compound  system  functional  remark  Ir 4f7/2 binding energy (referenced to the Fermi level, calibrated to one measured line) [eV]  EB(Ir 4f7/2) − EB(substrate Ir 4f7/2) [eV]
p(2×2)-O/Ir(111) (0.25 ML, fcc hollow)  surface Ir atom (bonded to 9 Ir, and to C of the adsorbate; 1.2 Å below the adsorbate-free surface's top heavy atom) beside intact adsorbed pyrrole, areal coverage of 0.98 per square nanometer  RPBE ΔSCF on r²SCAN+rVV10 geometries  its lab check passed, but had no case like this; a bond of the surface opens  60.68  -0.13